Simulation summary

PBEsol run on copper [Fm-3m], Co impurity on the (100) surface, surface: vicinal (9 -1 1), unreconstructed, step direction: [011], terrace width: 11.4 Å, line density: 1 Co per 7.6 Å of step, site: step edge, substituting Cu (remark: converged only to about 0.04 eV) finished: change in the work function from the clean surface's = 0.04 eV